According to GGA-PBEsol, potassium rubidium copper carbide (KRbCu₂C₄) (space group P4/mmm) has a heat of formation of 0.38 eV/atom.
At the PET-OMat-S (machine-learned potential) level, CaAu2 (space group P6/mmm) shows a heat of formation of -0.72 eV/atom.
At the r2SCAN+D3(BJ)-ATM level, tin hafnium oxide (Sn₂HfO₄) (space group P4₂/mbc) shows a heat of formation of -2.37 eV/atom.
At the r2SCAN+rVV10 level, titanium vanadium platinum selenide (TiVPt₂Se₈) (space group P2/m) shows a heat of formation of -0.68 eV/atom.
At the PET-OMat-S (machine-learned potential) level, Zr6SnBi2 (space group P-62m) shows a heat of formation of -0.34 eV/atom.
At the DFT-LDA level, CS2 (space group Pa-3) shows a heat of formation of 1.51 eV/atom.
According to OFR2, PtAl3 (space group P63/mmc) has a heat of formation of -0.48 eV/atom.
At the r²SCAN level, the U-Pt-Sn compound U₂Pt₂Sn (space group P4/mbm) (remark: doubtful: it includes the strain energy of another functional's geometry) shows a heat of formation of -0.80 eV/atom.
According to AM05, KNaMnH6 (space group P42/mmc) (remark: doubtful: it includes the strain energy of another functional's geometry) has a heat of formation of -0.08 eV/atom.
At the GGA-PBEsol level, SbTaO₄ (space group Cmc2₁) shows a heat of formation of -2.24 eV/atom.
At the r²SCAN level, vanadium molybdenum phosphide (VMoP₂) (space group P6₃/mmc) shows a heat of formation of -0.82 eV/atom.
At the GGA-PBEsol level, yttrium tungsten sulfide (Y₆WS₁₂) (space group R3̄) shows a heat of formation of -1.70 eV/atom.